DFT results

ScNbIn$_2$ (P4/mmm, no. 123); DFT (r2SCAN); rigidity modulus: 60 GPa; modulus of elasticity in tension: 151 GPa
Rb$_3$SrCa$_2$Bi$_3$ (Pmmn, no. 59); DFT (PBE); average volume per atom: 45.5 A^3/atom
NaSrBi (P$\bar{6}$2m, no. 189); hybrid DFT (HSE06); theoretical energy band gap: 0.79 eV
Mg3TeSe2 (Imm2); hybrid DFT (HSE06); theoretical energy band gap: 2.95 eV
Cs2RbCl3 (P-3m1); DD-r²SCANH with spin-orbit coupling; theoretical energy band gap: 8.47 eV
Ti$_3$Ga$_4$ (I4/mmm, no. 139); DFT (PBEsol); ρ: 6.39 g/cm^3; DOS(E$_F$): 0.77 per eV per atom
ordered Cs$_{1.5}$Li$_{1.5}$As (R$\bar{3}$m, no. 166); DFT (r2SCAN); theoretical energy band gap: 1.51 eV
calcium metatantalate (C2/c, no. 15); DFT (r2SCAN); ρ: 8.13 g/cm^3; formation energy ΔE$_{cp}$ relative to the most competing phases: 213 meV atom⁻¹; energy of cohesion: 6.97 eV atom⁻¹